First-principles data

1. 4H-carborundum, (Ti_{Si} + Ga_{Si}) complex, polytype: 4H, defect charge: 0, total spin: 1/2, sites: hexagonal Si and quasi-cubic Si, approx. defect point group: Cs: DD-PBE0 on HSE06 geometries (remark: probably depends on the cell's size) net spin on all the C atoms 0.93 electrons, net spin on all the Ga atoms 0.03 electrons, net spin on all the Si atoms 0.05 electrons, net spin on all the Ti atoms 0.00 electrons